We ran r2SCAN ΔSCF on an In atom (neighbours O at 2.04, 2.11, 2.14, 2.14 and 2.33 Å; nearest metal Ga at 2.90 Å) in amorphous InGaZnO_x (In/Ga/Zn molar ratio 2/2/1) (pristine structure from quench run 6) (remark: not checked against measurements; a learned potential made the glass) and found that its XPS chemical shift ΔE_b of the In 3d level relative to its mean in the defect-free film is -0.01 eV. When an In atom (neighbours O at 2.04, 2.07, 2.14, 2.16 and 2.23 Å; nearest metal Ga at 2.98 Å) in InGaZnO4 (amorphous, low density, 4.75 g/cm³) (pristine structure from quench run 8) is calculated with HSE06 ΔSCF on r2SCAN geometries (remark: not checked against measurements; a learned potential made the glass), the XPS chemical shift ΔE_b of the In 3d level relative to its mean in the defect-free film is -0.15 eV. When an In atom (neighbours O at 2.03, 2.19, 2.23, 2.33 and 2.42 Å; H at 1.88 Å; nearest metal Ga at 2.96 Å; 1.88 Å from the defect) at an O vacancy holding one H (charge -1; as H on metal; the missing O was bonded to 3 In and 1 Ga; nearest metals Ga at 1.6 Å, In at 2.2 Å, In at 2.4 Å, In at 2.5 Å and Ga at 3.4 Å) in amorphous InGaZnO_x (In/Ga/Zn molar ratio 2/1/2) is calculated with LAK ΔSCF on r2SCAN geometries (remark: not checked against measurements; a learned potential made the glass; the structure isn't a minimum in HSE06; it may ionize in a larger cell; metals trap two of the electrons, and in HSE06 such forms are almost never as stable as charge +1; without the cell's charged background, about 0.2 eV higher per unit of positive charge), the XPS chemical shift ΔE_b of the In 3d level relative to its mean in the defect-free film is -0.10 eV. When an In atom (neighbours O at 2.17, 2.19, 2.22, 2.23, 2.23, 2.41 and 2.44 Å; nearest metal In at 3.26 Å; 2.81 Å from the defect) at interstitial H (charge +1; as a hydroxyl; nearest metals In at 2.7 Å, In at 2.8 Å, In at 2.8 Å, Ga at 3.0 Å and In at 3.2 Å) in amorphous In-Ga oxide (In:Ga = 3:1) is calculated with r2SCAN ΔSCF (remark: not checked against measurements; a learned potential made the glass; includes a lasting rearrangement of the glass; without the cell's charged background, about 0.2 eV higher per unit of positive charge), the XPS chemical shift ΔE_b of the In 3d level relative to its mean in the defect-free film is -0.04 eV. We ran HSE06 ΔSCF on r2SCAN geometries on an In atom (with a share of the trapped electrons; neighbours O at 2.18, 2.26, 2.35 and 2.46 Å; nearest metal Zn at 2.60 Å; 4.01 Å from the defect) at interstitial H (charge -1; as a hydroxyl; nearest metals In at 2.5 Å, Zn at 2.5 Å, In at 2.6 Å, In at 2.6 Å and Zn at 2.7 Å) in amorphous In-Ga-Zn oxide (In:Ga:Zn = 2:1:1) (remark: not checked against measurements; a learned potential made the glass; metals trap two of the electrons, and in HSE06 such forms are almost never as stable as charge +1; without the cell's charged background, about 0.2 eV higher per unit of positive charge) and found that its XPS chemical shift ΔE_b of the In 3d level relative to its mean in the defect-free film is -0.33 eV. We ran r2SCAN ΔSCF on an In atom (neighbours O at 2.05, 2.15, 2.16 and 2.18 Å; H at 1.84 Å; nearest metal In at 3.21 Å; 1.84 Å from the defect) at interstitial H (charge -1; as H on metal; nearest metals In at 1.8 Å, In at 1.9 Å, Ga at 3.1 Å, Ga at 3.3 Å and In at 3.3 Å) in amorphous InGaZnO_x (In/Ga/Zn molar ratio 10/1/1) (remark: not checked against measurements; a learned potential made the glass; usually not the lowest form at this charge; includes a lasting rearrangement of the glass; without the cell's charged background, about 0.2 eV higher per unit of positive charge) and found that its XPS chemical shift ΔE_b of the In 3d level relative to its mean in the defect-free film is -0.16 eV. When an In atom (neighbours O at 2.08, 2.12, 2.13, 2.15, 2.26 and 2.46 Å; nearest metal Zn at 3.02 Å) in amorphous In-Ga-Zn oxide (In:Ga:Zn = 5:1:6) (defect-free, quenched sample 4) is calculated with r2SCAN ΔSCF (remark: not checked against measurements; a learned potential made the glass), the XPS chemical shift ΔE_b of the In 3d level relative to its mean in the defect-free film is -0.26 eV. When an In atom (neighbours O at 2.03, 2.12, 2.14, 2.14, 2.48 and 2.52 Å; nearest metal Ga at 3.16 Å; 2.4 Å from the defect) at interstitial H (charge +1; as a hydroxyl; nearest metals Ga at 2.4 Å, In at 2.4 Å, Ga at 2.6 Å, Ga at 2.6 Å and In at 2.8 Å) in amorphous In-Ga oxide (In:Ga = 2:1) is calculated with HSE06 ΔSCF on r2SCAN geometries (remark: not checked against measurements; a learned potential made the glass; includes a lasting rearrangement of the glass; without the cell's charged background, about 0.2 eV higher per unit of positive charge), the XPS chemical shift ΔE_b of the In 3d level relative to its mean in the defect-free film is 0.27 eV.